DFT results

## baddeleyite (ZrO2), Ta_Zr-C_O associate, charge 0, spin 1/2, on the O site with 4 Zr at a mean 2.21 Å, about C1 symmetry, nucleus: Ta with 6 O at 1.95 to 2.28 Å and 1 C at 2.04 Å, part of the defect, 2.04 Å from the atom with the most spin
DD-PBE0 on HSE06 geometries results
remark: transition-metal guests' couplings missed their lab check; this charge is never the stable one; the isotropic part lacks core polarization
axial component b of the ¹⁸¹Ta hyperfine tensor (A∥ = A_iso + 2b): 3.33 MHz

## amorphous In-Zn-O with In:Zn = 1:5, O atom (neighbours Zn at 2.07 Å (which has 3 O), Zn at 2.11 Å (5 O), Zn at 2.11 Å (4 O), Zn at 2.14 Å (4 O), In at 2.24 Å (6 O); 2.58 Å from the defect) at an O vacancy (charge 0; the missing O was bonded to 4 Zn; nearest metals Zn at 1.7 Å, Zn at 1.7 Å, Zn at 1.8 Å, Zn at 2.4 Å and Zn at 3.2 Å)
LAK with a full core hole on r2SCAN geometries results
remark: such values missed their lab check; a learned potential made the glass
change in oxygen K-edge X-ray absorption onset energy from that of the same atom without the defect: -0.32 eV
O K-edge absorption centroid shift relative to the same atom without the defect: -0.24 eV

## cassiterite (SnO2), point defect Tc_Sn, charge +1, spin 1, about C2h symmetry, nucleus: Sn with 6 O at 2.05 to 2.13 Å, 3.2 Å from the atom with the most spin, mean of 2 alike
r2SCAN on HSE06 geometries results
local spin population from Voronoi analysis: 0.017 electrons

## aqueous-phase [VF3(OH)(H2O)2]−, distorted octahedral, triplet
B3LYP-D4/C-PCM with no outer waters results
minimum vanadium-to-fluorine bond distance: 1.907 Å
longest bonded V–F distance: 1.937 Å
V–O(hydroxo) bond length: 1.900 Å
d_min(V–OH2): 2.196 Å
longest V–OH2 bond length: 2.267 Å

## Al(CH3)3Cl(a) + MoCl4(a) → Al(CH3)2Cl(a) + Mo(CH3)Cl4(a) on a Mo(111) surface
r2SCAN+rVV10//rev-vdW-DF2 results
remark: this method puts whole depositions too far uphill
reaction energy with each species adsorbed separately: -1.80 eV

## otherwise bare InN(11-20), reaction H2O(g) + CH3* → OH* + CH4(g) (exchange with a surface group; the molecule's H atom bonds to the surface group's C atom, and the rest of the molecule stays on the surface) at a surface In atom, a neighbouring N bears H, 1.40 nm² cell
rev-vdW-DF2//r2SCAN+rVV10 results
remark: not checked against measurements
ΔE_ads before reaction (negative if bound): -1.24 eV
energy of the separated products relative to the separated reactants: -0.20 eV

## atomic fluorine adsorbed on Al-terminated NiAl(100)
rev-vdW-DF2 results
remark: this method missed its lab check on binding energies
harmonic Gibbs free energy of adsorption at 10 Pa and 200 °C: -5.04 eV
harmonic Gibbs free energy of adsorption at 10 Pa and 300 °C: -4.84 eV
harmonic Gibbs free energy of adsorption at 10 Pa and 400 °C: -4.64 eV

## diamond cubic Si in Fd-3m, interstitial Ca, charge 0, spin 1, about C3v symmetry, nucleus: Si with 4 Si at 2.35 to 2.36 Å, 5.97 Å from the atom with the most spin, mean of 6 alike
r2SCAN on HSE06 geometries results
remark: probably depends on the cell's size
local spin population from Voronoi analysis: 0.010 electrons